Computed values

We ran r2SCAN on an O atom (bonded to 2 In and 2 Zn; 3.19 Å from the defect) at interstitial H (charge -1; as a hydroxyl; nearest metals Zn at 2.5 Å, Ga at 2.8 Å, In at 2.9 Å, Zn at 3.0 Å and Ga at 3.1 Å) in non-crystalline InGaZnO4 formed by cooling at 270 kelvin per picosecond (remark: not checked against measurements; a learned potential made the glass; metals trap two of the electrons, and in HSE06 such forms are almost never as stable as charge +1; includes a lasting rearrangement of the glass; without the cell's charged background, about 0.2 eV higher per unit of positive charge; with the core hole its sign may differ) and found that its initial-state O 1s binding energy relative to the average for oxygen in the defect-free film is -0.40 eV and its initial-state ΔBE(O 1s) vs. the same atom without the defect is 0.28 eV. When an O atom (bonded to 3 In and 1 Ga; 2.76 Å from the defect) at an O vacancy holding one H (charge -1; as H on metal; the missing O was bonded to 3 In and 1 Zn; nearest metals In at 1.9 Å, In at 2.2 Å, In at 2.2 Å, In at 2.4 Å and Zn at 2.9 Å) in amorphous In-Ga-Zn oxide (In:Ga:Zn = 4:2:3) is calculated with r2SCAN (remark: not checked against measurements; a learned potential made the glass; it may ionize in a larger cell; metals trap two of the electrons, and in HSE06 such forms are almost never as stable as charge +1; without the cell's charged background, about 0.2 eV higher per unit of positive charge; with the core hole its sign may differ), the initial-state O 1s binding energy relative to the average for oxygen in the defect-free film is 0.35 eV and the initial-state ΔBE(O 1s) vs. the same atom without the defect is 0.23 eV.